Simulation summary

Formula	Space group	Functional	Formation energy per atom [eV per atom]
Y3Pt2Ga	No. 123	DFT (LDA)	-1.01